Within LAK on r²SCAN geometries, a Ga atom (neighbours O at 1.80, 1.86 and 1.88 Å; H at 1.61 Å; nearest metal In at 3.02 Å; 1.61 Å from the defect) at an O vacancy holding one H (charge 0; as H on metal; the missing O was bonded to 1 In and 2 Ga; nearest metals Ga at 1.9 Å, In at 2.6 Å, Ga at 2.7 Å, In at 3.0 Å and In at 3.6 Å) in amorphous In-Ga-Zn-O (In:Ga:Zn = 1:2:1) (remark: a learned potential made the glass; this form is never the stable one in HSE06) is found to have a local s spin magnetization inside the PAW sphere of 0.013 electrons, a n_p↑ − n_p↓ within the atomic PAW sphere of 0.016 electrons and an on-site d spin population (PAW sphere) of 0.002 electrons.
Within r²SCAN+rVV10, the reaction BH3(g) → BH2* + H* (dissociative adsorption; BH2 goes to the Ge atom and H to the Si atom) at two bonded surface atoms (bare Si and bare Ge) on hydrogen-passivated silicon (110) surface outside the reaction site (cell cross-section 1.25 nm² parallel to the surface) is found to have a ZPE correction to the activation barrier, relative to the adsorbed state of -0.05 eV, a ZPE correction to the apparent activation barrier, measured from the separated reactants of 0.07 eV, a ΔE_ZPE of adsorption, prior to reaction of 0.12 eV and a ZPE correction to the reaction energy, separated reactants → product of 0.07 eV.
Within r²SCAN+rVV10, wurtzite-structure GaN with 33.3% of its cation sites occupied by Gd (σ = 0, Ga32Gd16N48 SQS (one configuration), homogeneous P reversal, wurtzite → h-BN-like → inverted wurtzite) (remark: 4f levels left out) is found to have a volume per cation site (TS) of 26.77 Å^3, a c/a (TS) of 1.383 and a calculated E_g (at the transition state) of 1.49 eV.
Within r²SCAN on r²SCAN+rVV10 geometries, a surface Si atom (bonded to 3 Si, and to Hf of the adsorbate; 0.2 Å below the adsorbate-free surface's top heavy atom) beside intact adsorbed HfCp(NMe2)3 on bare Si(100) in the p(2×2) buckled-dimer reconstruction (surface coverage 0.85 nm⁻²) (remark: partly dissociated, with a bond stretched by over 18%) is found to have a Si Bader charge (ground state) of -0.08 e and a QTAIM charge of Si in the presence of the core hole, including the hole's charge of -1.38 e.
cleavage of hydrogen from surface-bound CH3C(CH3)NCCH3, with CH3C(CH2)NCCH3 and H both staying adsorbed, on θ-CuAl2(001) terminated by aluminum was studied in harmonic transition-state theory on RPBE//rev-vdW-DF2, where its log10 k_fwd (s⁻¹) at 200 °C equals 2.2, its log10 k_fwd (s⁻¹) at 300 °C equals 4.0, its log10 k_fwd (s⁻¹) at 400 °C equals 5.3 and its log10 of the backward rate constant in site⁻¹ s⁻¹ at 300 °C and unit coverages equals 6.0.
The etch step CH3Cl(g) → CH3 (on 1 Ir) + Cl (on 1 Ir) (CH3Cl breaking its C-Cl bond) on bare IrO2(110) (1.20 nm² cell) was studied in r²SCAN+rVV10, where its Bader charge of the reacting C atom at the transition state equals -0.09 e and its Bader charge of the reacting Cl atom at the transition state equals -0.25 e.
Within PBEsol on r²SCAN+rVV10 geometries, the (10-10)-oriented 180° domain wall in Al0.833Mg0.083Zr0.083N with the wurtzite structure (zigzag inversion domain boundary (IDB*), single random configuration of 216 sites) (remark: not checked against measurements; the path didn't fully converge) is found to have a mean areal energy barrier for flat-wall motion over one step of 323 mJ/m².
the aqueous cleavage of the Si-C bond of SiF3-CH3 (a cluster model of a low-k organosilicate) by acid hydrolysis with H3O⁺ (no further explicit waters, etchant at 1 mol/L, direct path with no adduct) was studied in r²SCAN-D4/SMD//B3LYP-D4 (remark: this method missed its lab check; with so few waters the separated reactants lie too high, so the etchant seems too reactive), where its Gibbs free energy of the reactant complex relative to the separated reactants at 25 °C equals 25.4 kJ mol⁻¹, its Gibbs energy of the transition state relative to the separated reactants (Si-O forms, Si-C breaks and H transfer, 25 °C) equals 175.7 kJ/mol and its relative free energy of the product complex (PC) at 25 °C, with the sum of the isolated reactants set to zero equals 39.2 kJ mol⁻¹.